Task: estimate the B3LYP-D4/C-PCM result for the second intermediate in the aqueous cleavage of the Si-O bond of Si(OH)2F-OSi(OH)3 (a cluster model of SiO2) by water (3 further explicit waters, in pure water, associative path; at this point: adduct).
Answer: Si-O bond distance (bond to the leaving group) 1.705 Å

Q: What does LAK on r2SCAN geometries give for an H atom (neighbours Ga at 1.77 Å (which has 3 O), In at 2.06 Å (5 O), In at 2.07 Å (5 O); nearest O at 2.44 and 2.69 Å; H at 2.27 Å) at an O vacancy holding two H (charge 0; as two H on metals; the missing O was bonded to 3 In and 1 Ga; nearest metals Ga at 1.7 Å, In at 2.1 Å, In at 2.3 Å, In at 2.6 Å and Zn at 3.4 Å) in amorphous InGaZnO4 (remark: such values missed their lab check, which had only other elements; a learned potential made the glass; the sign means little, as η is near 1)?
A: The C_Q(²H) is 0.037 MHz and the electric field gradient asymmetry parameter is 0.92.

Q: What does transition-state theory on r2SCAN+rVV10 give for the reaction C3H9OSi* + H* → C3H10OSi at a full inhibitor layer of (dimethylamino)trimethylsilane (bound by SiMe3(NMe2) + H* → SiC3H9* + C2H7N; 2.5 per nm²) on amorphous HfO2 with 6.7 OH/nm² (1.19 nm² supercell) (remark: this method missed its lab check on layers' densities and losses; one patch of a glass that a learned potential made)?
A: The base-10 logarithm of the per-site net rate in s⁻¹ at 150 °C, assuming no competing reactions is -7.8, the base-10 logarithm of the per-site net rate in s⁻¹ at 250 °C, assuming no competing reactions is -2.8, the base-10 logarithm of the per-site net rate in s⁻¹ at 350 °C, assuming no competing reactions is 0.5 and the base-10 logarithm of the per-site net rate in s⁻¹ at 450 °C, assuming no competing reactions is 2.9.

Task: estimate the r2SCAN+rVV10 with HSE06 band edges result for Al replacing Mo in 2H-molybdenum(IV) telluride (at the chemical-potential limit giving the lowest formation energy, Δμ(Al) = -1.28 eV, Δμ(Mo) = -0.86 eV (elemental references)) (remark: not converged with the cell's size; not checked against measurements).
Answer: E_f(q = +1, E_F = E_VBM) 2.33 eV

Q: What does PBEsol (partly with r2SCAN force constants) + T-matrix and Boltzmann transport give for Zn replacing Al in aluminium antimonide (AlSb) (net charge -1 per defect, number density 1 x 10^20/cm^3, scattering by free charge carriers excluded) (remark: the same calculation in r2SCAN missed its lab check on dopants that give free carriers; the defect's scattering is probably a little low)?
A: The mean defect-induced phonon scattering rate at 0.5 THz is 0.014 ns⁻¹, the mean defect-induced phonon scattering rate at 1 THz is 0.53 ns⁻¹, the mean defect-induced phonon scattering rate at 1.5 THz is 24 ns⁻¹, the mean defect-induced phonon scattering rate at 2 THz is 22 ns⁻¹ and the mean defect-induced phonon scattering rate at 3 THz is 6.0 ns⁻¹.

Task: estimate the PBEsol on rescaled r2SCAN geometries (VASP) result for Mg_Ru at the ISF on the (111) plane in ruthenium metal (Ru) [Fm-3m, cubic] (remark: not checked against measurements; the reference site may not be converged).
Answer: ΔE_seg (site adjacent to the fault plane, nearest position, negative = segregation favored) 0.413 eV and minimum segregation energy among sites near the fault, negative if attractive -0.113 eV

Q: What does HSE06 give for a N–N defect pair (N_O–N_O) in bixbyite indium sesquioxide (spin-1/2 center with charge +3 and roughly C1 symmetry)?
A: The sum of In atomic spin populations is 0.07 electrons, the sum of N atomic spin populations is 0.84 electrons and the sum of O atomic spin populations is 0.09 electrons.

Task: estimate the HSE06 ΔSCF result for an In atom (bonded to 5 O at 2.12 to 2.35 Å and 1 N at 2.26 Å; bonded to the added N; 1.0 Å into the amorphous InGaZnO4 from the interface) at an O vacancy with added NH (charge +2; 1.4 Å into the amorphous InGaZnO4 from the interface) in a stack of amorphous Al2O3 film on amorphous InGaZnO4 (remark: atoms' shifts narrowly missed their lab check; one small model of the interface; includes a wider rearrangement of the stack; the passivant doesn't stay bonded at the defect).
Answer: In 3d core-level shift with respect to the mean binding energy in the interior of a-InGaZnO4 without the defect 0.15 eV

Task: estimate the binary-encounter-Bethe (BEB) theory on Hartree-Fock orbitals with an ωB97M-V threshold result for gaseous Hf(MeCp)(NMe2)2 (name: bis(dimethylamido)(methylcyclopentadienyl)hafnium) (remark: not checked against measurements; Hartree-Fock's electronic state may differ from DFT's).
Answer: ⟨σ_ion v⟩ for Maxwellian electrons at kT_e = 2 eV 2.8e-15 m³/s, ⟨σ_ion v⟩ for Maxwellian electrons at kT_e = 3 eV 1.3e-14 m³/s, ⟨σ_ion v⟩ for Maxwellian electrons at kT_e = 5 eV 5.9e-14 m³/s and ⟨σ_ion v⟩ for Maxwellian electrons at kT_e = 10 eV 2.5e-13 m³/s

Q: What does rev-vdW-DF2 give for cyclo[CH2CH2CH2CH2CH2CH2]* -> cyclo[CH2CH2CH2CH2CH2CH]* + H* on Al-terminated Al3Ti(110) (remark: not checked against measurements)?
A: The reaction energy with each species adsorbed separately is 0.55 eV.

Task: estimate the r2SCAN+rVV10 result for a surface Mo atom (bonded to 10 Mo, and to S of the adsorbate; level with the adsorbate-free surface's top heavy atom) beside reacted SF6 (split into S (on Mo) and 6 × F (on Mo)) on bare Mo(110) surface (areal coverage of 0.89 per square nanometer) (remark: other products may be lower).
Answer: shortest Mo–Mo bond length 2.56 Å, largest bonded Mo–Mo distance 3.29 Å and d(Mo–S_ads) 2.38 Å

Q: What does r²SCAN give for a N–H defect pair (N_O–H_i) in hexagonal lanthanum(III) oxide (charge 0, on the O site with 6 La at 2.73 Å, atom: N with 1 H at 1.02 Å, 6 La at 2.68 to 2.88 Å and 6 O at 3.11 to 3.18 Å, part of the defect)?
A: The ground-state q_Bader(N) is -1.59 e.

Task: estimate the rev-vdW-DF2 result for Ir–ligand bond scission in Ir(CH3C(O)CC(CH3)O)(acac)* yielding Ir(acac)* + CH3C(O)CC(CH3)O* on Ir(111) (acac: acetylacetonate).
Answer: breaking Ir-O bond distance at the TS 2.69 Å, ν_imag of the transition state (magnitude, slab frozen) 53 cm^-1, net adsorbate charge at the transition state from Bader analysis -0.39 e and change in forward activation energy on including zero-point energy -0.02 eV

Q: What does PW6B95-D3(BJ)//ωB97X-D3(BJ) give for the gas-phase protolysis Ru(EtCp)(dmpd) + N2H4 → Ru(NH2NH)(dmpd) + EtCpH (EtCpH: 1-ethylcyclopentadiene, dmpd: 2,4-dimethylpentadienyl) (remark: the same calculation in ωB97M-V missed its lab check on activation energies; the saddle lies below the separated products; part of the path wasn't followed, so the barrier may be higher)?
A: The singlet TS enthalpy relative to isolated reactants (T = 298 K) is 157.0 kJ mol⁻¹.

Task: estimate the rev-vdW-DF2 result for Cu-doped Rh(110) (one substitutional dopant, site 1.2 Å below the surface).
Answer: h_Cu above the clean-surface top atomic plane -1.24 Å, off-center displacement of Cu 0.04 Å, shortest d(Cu–Rh) 2.61 Å, Bader charge of the copper atom 0.21 e and maximum host-atom displacement 0.03 Å

Q: What does ωB97M-V//r2SCAN+rVV10 give for CoCp2 adsorbed on amorphous SiO2 with 4.1 OH per nm² (undissociated, 0.69 molecules/nm²) (remark: the same calculation in r2SCAN+rVV10 missed its lab check; one small patch, and a learned potential made the glass; the surface is metastable, as it has a lower form)?
A: The E_ads (negative for stable adsorption) is -0.92 eV.

Task: estimate the RPBE//rev-vdW-DF2 result for AlH2* + CuI* → AlH2I* + Cu* on θ-CuAl2(001) (Al termination) (remark: the surface itself rearranges).
Answer: E_a relative to separately adsorbed reactants 0.61 eV

Q: What does RPBE//rev-vdW-DF2 give for the reaction MoH2Cp2(g) + Si2H6(g) → MoSi2(s) + CpH(g) + 5/2 C2H2(g) + 7/2 H2(g) (remark: this method missed its lab check, putting depositions too far uphill)?
A: The reaction energy (electronic) is 3.20 eV, the Δ_rG at 200 °C, p_i = 1 bar for every gas is -0.36 eV, the Δ_rG at 300 °C, p_i = 1 bar for every gas is -1.04 eV and the Δ_rG at 400 °C, p_i = 1 bar for every gas is -1.72 eV.

Task: estimate the HSE06 result for Ge on Ba's site in rhombohedral BaTiO3 [R3m] (with the pure elements as reservoirs) (remark: not checked against measurements).
Answer: formation energy with the Fermi level at midgap 5.00 eV, defect charge state q (E_F at midgap) 0.00 e, E_f(q = +2, E_F = E_VBM) 1.18 eV and E_f(q = 0, E_F = E_VBM) 5.00 eV

Q: What does DD-r2SCAN give for a vacancy–H defect pair (V_Mg–H_i) in magnesia (MgO) (most stable geometry for each charge state) (remark: not checked against measurements)?
A: The relaxation volume for q = -1, E_F at the VBM is 2.4 Å³, the relaxation volume for q = -1, E_F at the CBM is -7.9 Å³, the lowest (most negative or least positive) strain derivative of the formation energy among defect orientations, (001) biaxial tension, charge state -1, Fermi level at the valence band maximum is -80 meV/%, the maximum dE_f/dε over defect orientations for biaxial tensile strain in the (001) plane, q = -1, E_F at the VBM is -18 meV/%, the lowest slope of formation energy vs. tensile strain among defect orientations, uniaxial stress along [110], charge -1, Fermi level at the valence band maximum is -37 meV/% and the formation energy change per unit tensile strain under [110] uniaxial stress, highest value over orientations, q = -1, E_F at the valence band maximum is -8 meV/%.

Task: estimate the LAK on r2SCAN geometries result for an O atom (of a hydroxyl; neighbours Zn at 2.04 Å (which has 4 O), In at 2.23 Å (5 O), In at 2.41 Å (4 O); H at 0.984 Å; 0.98 Å from the defect) at interstitial H (charge -1; as a hydroxyl; nearest metals Zn at 2.6 Å, In at 2.7 Å, In at 2.7 Å, Zn at 2.9 Å and In at 2.9 Å) in amorphous In-Ga-Zn oxide (In:Ga:Zn = 2:1:2) (remark: such values missed their lab check; a learned potential made the glass; it may ionize in a larger cell; metals trap two of the electrons, and in HSE06 such forms are almost never as stable as charge +1).
Answer: ¹⁷O quadrupolar coupling constant C_Q -5.92 MHz and electric field gradient asymmetry parameter 0.26

Q: What does optB88-vdW//r2SCAN+rVV10 give for the reaction Mo(NtBu)2(NMe2)2 → Mo(NtBu)(NMe2)2* + NtBu* (Mo(NtBu)2(NMe2)2 = bis(tert-butylimido)bis(dimethylamido)molybdenum) at a full inhibitor layer of aniline (bound by aniline → C6H6N* + ½ H2; 2.0 per nm²) on pristine W(110) (1.48 nm² supercell) (remark: not checked against measurements; an unconfirmed saddle)?
A: The E_TS − E(separated reactants) is 1.27 eV, the activation barrier from the adsorbed state is 2.54 eV and the transition-state energy difference between the inhibited and uninhibited surfaces (inhibited − uninhibited, each at its best site) is 5.76 eV.

Task: estimate the r²SCAN result for an O atom (bonded to 2 Ga and 1 Zn; 2.55 Å from the defect) at an O vacancy holding one H (charge +1; as H on metal; the missing O was bonded to 2 In and 1 Ga; nearest metals Ga at 1.7 Å, In at 2.2 Å, In at 2.3 Å, Zn at 2.7 Å and Zn at 3.5 Å) in non-crystalline In–Ga–Zn oxide with [In]:[Ga]:[Zn] = 4:2:3 (remark: not checked against measurements; a learned potential made the glass; without the cell's charged background, about 0.2 eV higher per unit of positive charge; with the core hole its sign may differ).
Answer: initial-state ΔBE(O 1s) vs. the O mean in the defect-free film -0.01 eV and change in the atom's initial-state O 1s binding energy on introducing the defect 0.14 eV

Task: estimate the B2GP-PLYP-D3(BJ)//ωB97X-D3(BJ) result for the gas-phase dissociative electron attachment e⁻ + RuCp(allyl)(CO) → Ru(allyl)(CO) + Cp⁻ (remark: not checked against measurements).
Answer: thermodynamic threshold energy at 0 K 2.85 eV

Task: estimate the r2SCAN+rVV10 result for B replacing Se in cadmoselite (cadmium(II) selenide) (remark: the spin is unsure).
Answer: number of unpaired electrons (q = +3) 0.0, number of unpaired electrons (q = 0) 3 and local magnetic moment on the B atom in charge state 0, within its PAW sphere 0.72 Bohr magnetons

Q: What does r²SCAN give for complex of one Si atom on an Ni site and one Ni vacancy in nickel monosilicide (NiSi) [Pnma, orthorhombic] (remark: this method missed its lab check on diffusion in compounds; a lower path may exist)?
A: The E_m (∥ a) is 2.34 eV, the sum of defect formation energy and migration barrier along a, stoichiometric crystal at 300 °C is 5.86 eV, the migration energy along a, referenced to the lowest-energy metastable state on the migration path is 2.24 eV, the E_m along b is 2.04 eV, the E_f + E_m for diffusion along [010], stoichiometric crystal at 300 °C is 5.56 eV and the migration energy along b, referenced to the lowest-energy metastable state on the migration path is 1.94 eV.

Q: What does rev-vdW-DF2 give for W in place of one Co atom 3.8 Å below the Si-terminated CoSi2(111) surface (W relaxes off the site) (remark: this method missed its lab check on pure metals; the thin clean slab is slightly more stable with its upper planes slid)?
A: The substitution energy ΔE_sub (W source: solid W, Co sink: bulk ferromagnetic Co) is 2.64 eV.

Task: estimate the r2SCAN+rVV10 result for the reaction Mo(C6H6)2 → C12H11Mo* + H* (by C-H scission, on the surface's metal atoms) on pristine TiN(100) (1.16 nm² supercell).
Answer: d_TS(C–H) of the bond cleaved in the reaction 1.66 Å, lower bound on ν_imag of the transition state 530 cm^-1 and zero-point correction to the activation energy measured from the separated reactants -0.16 eV

Task: estimate the ωB97M-V//ωB97X-D3(BJ) result for the gas-phase dissociation MoCp2Me⁺ → MoCp2⁺ + CH3 (remark: not checked against measurements; a ground state's spin is unsure).
Answer: dissociation energy (T = 0 K) 1.80 eV

Task: estimate the ωB97M-V without VV10//ωB97X-D3(BJ) result for gaseous GaH3(py) (name: trihydrido(pyridine)gallium).
Answer: electric dipole moment 6.66 D

Q: What does HISS give for interstitial Ge in elemental silicon (Si) (total spin moment of 0 μB in the 0 charge state and 1 μB in the -1 charge state) (remark: such values missed their lab check)?
A: The lattice relaxation energy in charge state 0, starting from the relaxed structure of charge state -1 is 0.06 eV, the HR factor, q = 0, starting at the q = -1 geometry is 3.0, the accepting-mode phonon energy ħΩ for charge state 0, along the 0/-1 configuration coordinate is 22 meV, the lattice relaxation energy in charge state -1, starting from the relaxed structure of charge state 0 is 0.06 eV, the HR factor, q = -1, starting at the q = 0 geometry is 2.8 and the accepting-mode phonon energy ħΩ for charge state -1, along the 0/-1 configuration coordinate is 21 meV.

Task: estimate the HSE06 result for Bi replacing Al in InAl7N8 [Cm, monoclinic] (ordered alloy, Wyckoff position 2a, coordinated by 4 N at an average distance of 1.91 Å).
Answer: distance between Bi and its nearest neighbor N in the -1 charge state 2.26 Å and Bi dopant offset from the lattice site at q = -1 0.15 Å